## monoclinic FeSbS$_{4}$ [Cm]
PBE+D3(BJ) results
magnetic moment: 0.00 μB/atom

## monoclinic ZnGdRbF$_{6}$ [P2$_{1}$/m]
PBE+U results
magnetic moment: 0.78 μB/atom